At the PET-MAD-S 1.6 (machine-learned potential) level, Sn3P2Se6 [P-3] shows a VRH shear modulus G of 13.40 GPa, an E_VRH of 35.59 GPa, an elastic tensor component C11 of 54.10 GPa, an elastic tensor component C12 of 34.42 GPa, an elastic tensor component C13 of 20.39 GPa and an elastic tensor component C33 of 53.59 GPa.
At the SevenNet-0 (machine-learned potential) level, YGaCO [R-3m] (on the lattice of YAlCO) shows a VRH shear modulus G of 70.29 GPa, an E_VRH of 185.8 GPa, an elastic tensor component C11 of 301.0 GPa, an elastic tensor component C12 of 128.9 GPa, an elastic tensor component C13 of 128.8 GPa and an elastic tensor component C33 of 212.1 GPa.